| Formula | System | Method | Remark | Result |
|---|---|---|---|---|
| MoSi2 film grown by thermal ALD from sequential MoI4 and SiH3CH3 exposures, in that order, on Si-terminated tetragonal-phase MoSi2(112) | doses: 10 Pa for 2 s then 100 Pa for 10 s, with 5 s purges | a mean-field microkinetic model on rev-vdW-DF2 (worse than guessing on published processes) | this model missed its lab check; growth from the precursor alone may be false; saturation is unsure, as dense layers rebuild the surface; no growth of MoSi2, with solid C favoured; that may be false, as this functional puts deposition too far uphill | net growth per cycle (GPC) of Mo at 100 °C 0.00 atoms/nm²; net growth per cycle (GPC) of Si at 100 °C 0.00 atoms/nm² |
| Mo deposition on an Mo(321) substrate by thermal ALD with sequential exposures to MoO2I2 and then CH3OH | doses: 10 Pa for 2 s then 100 Pa for 10 s, with 5 s purges | a mean-field microkinetic model on rev-vdW-DF2 (worse than guessing on published processes) | this model missed its lab check; every site acts as a step edge in the model; saturation is unsure, as dense layers rebuild the surface; no growth of Mo, with solid MoO2 favoured; that may be false, as this functional puts deposition too far uphill; not yet steady | net growth per cycle (GPC) of Mo at 200 °C 0.023 atoms/nm² |
| thermal ALD of Mo3Si on its own Si-terminated (110) face with Mo(N(CH3)2)4 in the first half-cycle and Si3H8 in the second | doses: 10 Pa for 2 s then 100 Pa for 10 s, with 5 s purges | a mean-field microkinetic model on rev-vdW-DF2 (worse than guessing on published processes) | this model missed its lab check; growth from the precursor alone may be false; the model has no sink for the precursor's carbon, so any that stays limits growth; saturation is unsure, as dense layers rebuild the surface; self-limited growth, off the film's composition, with solid C favoured; the precursor alone deposits more if its residues can form a compound; growth that counts as self-limited may still rise with the dose | net growth per cycle (GPC) of Mo at 300 °C 1.1 atoms/nm²; net growth per cycle (GPC) of Si at 300 °C 2.2 atoms/nm²; net growth per cycle (GPC) of Mo at 400 °C 1.4 atoms/nm²; net growth per cycle (GPC) of Si at 400 °C 2.8 atoms/nm² |